Compound, Space group, Case, Method, Result
tetragonal RhIr3La2Si4, "P-4m2, No. 115", -, AM05, density of states within about 0.4 eV of the Fermi energy 0.437 states/eV per atom
triclinic Al3Cu2Ir2Ru3, "P-1, No. 2", "neutral Ru vacancy (8-fold site), periodic cell with 30 atoms", DFT (PBEsol), density of states within about 0.4 eV of the Fermi energy 0.855 states/eV per atom
Sc3GaO, P63/mmc, "neutral Ga vacancy, 30-atom cell", r2SCAN+rVV10, density of states within about 0.4 eV of the Fermi energy 0.909 states/eV per atom
VHfS2Se2, -, "neutral S vacancy (next to 1 Hf and 2 V) in a sheet, periodic cell with 36 atoms", DFT (PBEsol), density of states within about 0.4 eV of the Fermi energy 0.433 states/eV per atom; spin polarization near the Fermi level 43.73 %; total spin magnetic moment of the cell 7.834 μB; largest single-site spin moment (m_max) 1.309 μB
monoclinic Al5Ru6Ta, "C2/m, No. 12", -, r2SCAN meta-GGA, density of states within about 0.4 eV of the Fermi energy 0.617 states/eV per atom
hexagonal InNi2La, "P63/mmc, No. 194", -, HSE12, density of states within about 0.4 eV of the Fermi energy 0.507 states/eV per atom
cubic FeZr, "Pm-3m, No. 221", -, r2SCAN meta-GGA, density of states within about 0.4 eV of the Fermi energy 0.568 states/eV per atom
tetragonal Ru3Ta2, "I4/mmm, No. 139", -, r2SCAN meta-GGA, density of states within about 0.4 eV of the Fermi energy 0.620 states/eV per atom
tetragonal GaV4Ge, "P4/mmm, No. 123", "Sn replacing Ge, 1 in every 4 substituted", r2SCAN+SOC, density of states within about 0.4 eV of the Fermi energy 0.713 states/eV per atom
Zr3Ti4N7, R-3m, -, WC, density of states within about 0.4 eV of the Fermi energy 0.384 states/eV per atom
tetragonal CoLa2MgC, "P4/mmm, No. 123", "neutral native C interstitial, periodic cell with 30 atoms", r2SCAN meta-GGA, density of states within about 0.4 eV of the Fermi energy 0.607 states/eV per atom
HfSnSe2Te2, P-3m1, "V substituting for Hf, 1 in 4", rVV10, density of states within about 0.4 eV of the Fermi energy 0.332 states/eV per atom; spin polarization near the Fermi level 31.37 %; largest single-site spin moment (m_max) 1.649 μB
BaAu2AlSn, Cmme, "Ge substituting for Sn, 1 in 6", HSE06 hybrid DFT, density of states within about 0.4 eV of the Fermi energy 0.385 states/eV per atom
orthorhombic CoRu5Sc6, "Immm, No. 71", "neutral Co on the Ru site (site 2 of 3), periodic cell with 24 atoms", DFT (PBEsol), density of states within about 0.4 eV of the Fermi energy 0.886 states/eV per atom
tetragonal AgIr3La2Sb4, "P-4m2, No. 115", -, r2SCAN+SOC, density of states within about 0.4 eV of the Fermi energy 0.455 states/eV per atom
rhombohedral Zn3AuMg2, "R-3m, No. 166", -, r2SCAN+SOC, density of states within about 0.4 eV of the Fermi energy 0.237 states/eV per atom